Computed values

crystal, space group, functional, result, lab value
BaCuP, P2₁3, r2SCAN+rVV10, density 5.66 g/cm³; energy above competing phases 19 meV/atom; cohesive energy 4.18 eV/atom, -
GeHfTe₄, Cmc2₁, r2SCAN+D4, density 7.00 g/cm³; energy above competing phases -13 meV/atom, "density = 7.35 g/cm³ (orthorhombic, 113 K, X-ray density)"
Br₄₇Cu₈IMoTl₂₃, P1, r2SCAN+U+rVV10, density 6.51 g/cm³; energy above competing phases 20 meV/atom, -
As₃Ge₂KO₁₂, R-3, PBEsol, density 4.32 g/cm³; energy above competing phases 30 meV/atom, -
BeP₂, C2/c, r²SCAN, density 2.48 g/cm³; energy above competing phases -213 meV/atom; cohesive energy 3.93 eV/atom, BeP2 (phase not stated): density = 2.49 g/cm³
Ag₃LaO₆, P2₁/m, r²SCAN, density 6.77 g/cm³; energy above competing phases 37 meV/atom; cohesive energy 4.00 eV/atom, -
As₂Ba₂Cd, Cmc2₁, r²SCAN, density 5.42 g/cm³; energy above competing phases -70 meV/atom; cohesive energy 3.34 eV/atom, -
HfTaNbC3, C2/m, r²SCAN, density 11.69 g/cm³; energy above competing phases 4 meV/atom; cohesive energy 8.10 eV/atom; states at Fermi level 0.27 per eV per atom, -